DFT results

Crystal	Space group	Method	Result
NiRhAsO6	P-31c	r2SCAN+U	Ni c-axis RMS displacement at 298 K 0.071 Å; root-mean-square displacement of nickel perpendicular to the c axis at 298 K 0.065 Å; Rh c-axis RMS displacement at 298 K 0.059 Å; root-mean-square displacement of rhodium perpendicular to the c axis at 298 K 0.050 Å; As c-axis RMS displacement at 298 K 0.067 Å; root-mean-square displacement of arsenic perpendicular to the c axis at 298 K 0.054 Å
Ba6PtS5	C2/m	r2SCAN+rVV10	Ba rms displacement from equilibrium along a, ⟨u_a²⟩^(1/2), at 298 K 0.103 Å; square root of the b-axis mean-square displacement of Ba at 298 K 0.102 Å; Ba c-axis RMS displacement at 298 K 0.103 Å; Pt rms displacement from equilibrium along a, ⟨u_a²⟩^(1/2), at 298 K 0.117 Å; square root of the b-axis mean-square displacement of Pt at 298 K 0.116 Å; Pt c-axis RMS displacement at 298 K 0.117 Å
V2O3F	Amm2	r2SCAN+U	V rms displacement from equilibrium along a, ⟨u_a²⟩^(1/2), at 298 K 0.054 Å; square root of the b-axis mean-square displacement of V at 298 K 0.058 Å; V c-axis RMS displacement at 298 K 0.070 Å; O rms displacement from equilibrium along a, ⟨u_a²⟩^(1/2), at 298 K 0.067 Å; square root of the b-axis mean-square displacement of O at 298 K 0.069 Å; O c-axis RMS displacement at 298 K 0.085 Å
BaY2Ge3O10	P21/m	r²SCAN	Ba rms displacement from equilibrium along a, ⟨u_a²⟩^(1/2), at 298 K 0.094 Å; square root of the b-axis mean-square displacement of Ba at 298 K 0.093 Å; Ba c-axis RMS displacement at 298 K 0.089 Å; Y rms displacement from equilibrium along a, ⟨u_a²⟩^(1/2), at 298 K 0.078 Å; square root of the b-axis mean-square displacement of Y at 298 K 0.078 Å; Y c-axis RMS displacement at 298 K 0.072 Å